Computed values

[r²SCAN+rVV10] rhombohedral YBF (R-3m, #166): cell volume per atom = 13 Å³/atom
[DFT (r2SCAN)] ThRhPd2 (P4/mmm): volumetric mass density = 12.68 g cm⁻³, decomposition energy (negative if stable) = 4 meV per atom, cohesive energy Ec = 5.82 eV per atom, DOS at the Fermi level = 0.44 per eV per atom